DFT results

Task: estimate the BEEF-vdW result for Co$_2$PtNi$_8$ [C2/m, No. 12].
Answer: net magnetic moment 0.80 μB/atom

Task: estimate the HSE06 result for Zr$_2$TiGeO$_8$ [Imm2, No. 44].
Answer: volume 11.3 Å³/atom

Q: What does r²SCAN give for TiPt$_2$Ga(10$\bar{1}$0) [P6$_3$/mmc, No. 194] (7.3 Å film)?
A: The surface energy is 2.21 J/m2.

Q: What does PET-OMat-S (machine-learned potential) give for IrNi$_4$Zn$_5$(110) [P4/mmm, No. 123] (4.1 Å film)?
A: The surface energy is 1.41 J/m2.

Q: What does PBEsol give for S substituting for O (5-fold site) in orthorhombic SrSnO3 [Pnma] (4.17% S)?
A: The calculated widest gap near the Fermi level is 1.661 eV and the calculated gap between filled and empty levels is 1.661 eV.
Experimentally, undoped SrSnO3 (perovskite, Pnma) has an optical gap of 4.06 eV.

Q: What does r²SCAN+rVV10 give for Ba substituting for Cs in Cs2KNiF6 [Fm-3m] (1 in 8)?
A: The substitution energy is -3.99 eV.

Task: estimate the HSE06 result for LiSr$_4$TaNb$_2$O$_{12}$ [I4/mmm, No. 139].
Answer: calculated band gap 4.06 eV

Task: estimate the r²SCAN result for Mg$_8$Sn$_2$Se$_5$STe$_4$ [Pm, No. 6].
Answer: formation energy -1.04 eV/atom

Task: estimate the PBEsol+DMFT result for a $\mathrm{Ge_{V}}$ center in B2 VRu (25% Ge).
Answer: largest lasting moment of a d shell in the paramagnet 0.516 μB and largest instantaneous moment of a d shell 1.891 μB

Q: What does PET-OMat-S (machine-learned potential) give for Zr$_2$Sn(10$\bar{1}$0) [P6$_3$/mmc, No. 194] (8.7 Å film)?
A: The surface energy is 1.49 J/m2.

Task: estimate the HISS result for the (101) surface of Ta5W4Zn [P4/mmm] (12.7 Å film) (remark: doubtful: it includes the strain energy of another functional's geometry).
Answer: surface energy 3.59 J/m2

Task: estimate the SG4 result for Ca$_4$MgAg$_3$ [P4/mmm, No. 123].
Answer: density of states within about 0.4 eV of the Fermi level 0.735 states/eV per atom

Q: What does optB88-vdW give for As substituting for Ge (5-fold site) in La2ScRh4Ge3 [C222] (1 in 9)?
A: The density of states within about 0.4 eV of the Fermi level is 0.636 states/eV per atom.

Task: estimate the PBEsol result for Rb4AlInGa4 [Imm2].
Answer: formation energy -0.11 eV/atom

Q: What does HSE12s give for HfNbTi$_3$C$_5$(110) [I4mm, No. 107] (8.8 Å film)?
A: The work function is 3.97 eV.

Q: What does PBEsol give for Ca$_2$In$_3$ [Fdd2, No. 43]?
A: The volume is 27.4 Å³/atom.

Task: estimate the r²SCAN result for YNi2Ga [R-3m].
Answer: density of states within about 0.2 eV of the Fermi level 0.584 states/eV per atom and mean Fermi velocity 5.108 10⁵ m/s

Task: estimate the r²SCAN result for YFeAl$_4$(001) [Pmma, No. 51] (20.0 Å film).
Answer: density of states within about 0.2 eV of the Fermi level 0.493 states/eV per atom

Q: What does r²SCAN+rVV10 give for the (010) surface of Ga2MnWO8 [Cmmm] (10.0 Å film) (remark: doubtful: it includes the strain energy of another functional's geometry)?
A: The surface energy is 0.59 J/m2.

Task: estimate the r²SCAN result for a $\mathrm{Pt_{Cu}}$ center in Y$_2$AuCuSi$_2$ [P$\bar{6}$m2, No. 187] (1 in 4).
Answer: lattice constant a 4.196 Å, lattice constant c 7.814 Å, mean distance from the doped site to its 3 nearest neighbours 2.472 Å and change in volume per atom 0.415 %

Q: What does r²SCAN give for CsVSe$_2$(001) [C2/c, No. 15] (10.6 Å film)?
A: The surface energy is 0.46 J/m2.

Task: estimate the PET-OMat-S (machine-learned potential) result for Ca$_2$IrZn$_6$ [P$\bar{3}$m1, No. 164].
Answer: shear modulus (Hill average) 22.87 GPa, Young's modulus (Hill average) 61.33 GPa, elastic constant C11 97.29 GPa, elastic constant C12 35.81 GPa, elastic constant C13 55.83 GPa and elastic constant C33 90.30 GPa

Task: estimate the HSE06 result for a $\mathrm{Zr_{Ti}}$ center in TiNbCo$_4$Al$_2$ [P$\bar{4}$m2, No. 115] (1 in 4).
Answer: substitution energy 0.40 eV

Task: estimate the HSE06 result for a $\mathrm{V_{O}}^{×}$ center (site 5 of 5) in Fe$_2$B$_2$O$_5$ [P$\bar{1}$, No. 2] (36-atom cell).
Answer: net spin moment of the cell 32 μB and largest spin moment on one atom 3.601 μB

Task: estimate the MGGAC result for PbFAt [P4/nmm].
Answer: mean electron effective mass 0.36 m_e

Task: estimate the LDA result for a $\mathrm{Ti_{Sc}}$ center in ScTaCo$_2$Bi$_2$ [Pmn2$_1$, No. 31] (1 in 4).
Answer: calculated widest gap near the Fermi level 0.831 eV and calculated gap between filled and empty levels 0.000 eV

Q: What does vdW-DF-cx give for a $\mathrm{Te_{Sb}}$ center in Cu$_3$SbSe$_4$ [I$\bar{4}$2m, No. 121] (1 in 4) (remark: doubtful: it includes the strain energy of another functional's geometry)?
A: The substitution energy is 0.87 eV.

Q: What does HSE06 give for a $\mathrm{v_{Ni}}^{×}$ center in TiV$_2$NiSi$_2$ [R$\bar{3}$m, No. 166] (24-atom cell, from the pure elements) (remark: doubtful: it includes the strain energy of another functional's geometry)?
A: The formation energy is 0.34 eV.

Q: What does PBEsol give for a neutral S vacancy (next to 1 Hf and 2 Re) in HfRe3S4Te4 [R3m] (24-atom cell)?
A: The density of states within about 0.4 eV of the Fermi level is 0.532 states/eV per atom.

Q: What does PET-OMat-S (machine-learned potential) give for TaPt$_2$Ni(100) [Pmmn, No. 59] (4.4 Å film)?
A: The surface energy is 1.94 J/m2.

Task: estimate the TM result for CaTl$_2$I$_4$ [C2/m, No. 12] (remark: doubtful: it includes the strain energy of another functional's geometry).
Answer: formation energy -1.22 eV/atom

Task: estimate the PBEsol result for Cd$_4$SeS$_2$Te [Cm, No. 8].
Answer: mean electron effective mass 0.07 m_e